First-principles data

## V3Sb (110) [Pm-3n]/As2Se3 (010) [P2_1/c] stack
r²SCAN+rVV10 with HSE06 band edges results
remark: this method failed a lab check: a barrier's change between two metals on one substrate
electron barrier: 1.40 eV
hole barrier: 0.565 eV

## ScNi2 (100) [Fd-3m]/HfO2 (001) [P4_2/nmc] stack
r²SCAN+rVV10 with HSE06 band edges results
remark: this method failed a lab check: a barrier's change between two metals on one substrate
electron barrier: 1.57 eV
hole barrier: 4.73 eV

## Cr (110)/Li2O (111) interface
r²SCAN+rVV10 with HSE06 band edges results
electron barrier: 5.08 eV

## SrSn (010) [Cmcm]/Cu3TaSe4 (110) [P-43m] stack
r²SCAN+rVV10 with HSE06 band edges results
remark: this method failed a lab check: a barrier's change between two metals on one substrate
electron barrier: 0.402 eV
hole barrier: 1.99 eV

## In (101)/Li-terminated LiAlO2 (101) interface
r²SCAN+rVV10 with HSE06 band edges results
electron barrier: 2.26 eV

## TiN (100) [Fm-3m]/Na3OCl (100) [Pm-3m] stack
r²SCAN+rVV10 with HSE06 band edges results
remark: this method failed a lab check: a barrier's change between two metals on one substrate
electron barrier: -0.151 eV
hole barrier: 3.81 eV

## PtSi (100) [Pnma]/SrTiO3 (110) [Pm-3m] stack, fit 2
r²SCAN+rVV10 with HSE06 band edges results
remark: this method failed a lab check: a barrier's change between two metals on one substrate
electron barrier: 0.149 eV
hole barrier: 3.19 eV

## PtSn (10-10) [P6_3/mmc]/SiSe2 (010) [Ibam] stack
r²SCAN+rVV10 with HSE06 band edges results
remark: this method failed a lab check: a barrier's change between two metals on one substrate
electron barrier: 0.844 eV
hole barrier: 1.81 eV

## Nb (110) [Im-3m]/Sc2S3 (001) [Fddd] stack
r²SCAN+rVV10 with HSE06 band edges results
remark: this method failed a lab check: a barrier's change between two metals on one substrate
electron barrier: 0.212 eV
hole barrier: 1.72 eV

## interface between Ca and CdTe (001)
r²SCAN with HSE06 band edges results
remark: this method failed a lab check: a barrier's change between two contacts on one III–V crystal; this method failed a lab check: a barrier's change between two nitrides or other such compounds on Si or Ge
electron barrier: -0.370 eV
hole barrier: 1.61 eV

## Pt3Si (110) [C2/m]/ScCl3 (0001) [R-3] stack
r²SCAN+rVV10 with HSE06 band edges results
remark: this method failed a lab check: a barrier's change between two metals on one substrate
electron barrier: 1.21 eV
hole barrier: 3.95 eV

## NbP (001) [I4_1md]/GeO2 (01-11) [P3_121] stack, fit 2
r²SCAN+rVV10 with HSE06 band edges results
remark: this method failed a lab check: a barrier's change between two metals on one substrate
electron barrier: 1.07 eV
hole barrier: 4.36 eV